Computed values

At the BLYP level, MgZnO2 (space group P3m1) (remark: doubtful: it includes the strain energy of another functional's geometry) shows a formation energy of -2.3 eV per atom.
According to MACE-MPA-0 (machine-learned potential), TaNbMo2Al12 (space group Pmmm) has a formation energy of -0.4 eV per atom.